First-principles data

ordered BaZr$_{0.75}$Ti$_{0.25}$O$_3$ (space group P4/mmm) by r2SCAN with the gap of HSE06, with independent particles => maximum principal long-wavelength index of refraction 2.10, Wemple–DiDomenico oscillator energy 8.7 eV